{"formula": "2H-SiC", "sg": "P63mc, no. 186", "case": "(10-10)-oriented surface, 10.7 Å film with H-terminated surfaces", "xc": "PBE+D4", "electron affinity (EA) [eV]": 2.24}
{"formula": "cubic zinc telluride ZnTe", "sg": "F-43m, no. 216", "case": "(1 1 0)-oriented surface, slab thickness = 13.1 Å", "xc": "HSE06@PBE", "electron affinity (EA) [eV]": 3.38, "observed": "ZnTe (F-43m): electron affinity 3.5 eV (approximate value)"}
{"formula": "PbFCl-type LaOCl", "case": "(1 0 1)-oriented surface, slab thickness = 14.2 Å", "xc": "HSE06+D3(BJ)-ATM", "electron affinity (EA) [eV]": 1.52}
{"formula": "cubic lithium oxide Li2O", "sg": "Fm-3m, no. 225", "case": "(1 1 1)-oriented surface, slab thickness = 10.7 Å", "xc": "HSE06@PBE", "electron affinity (EA) [eV]": 0.90}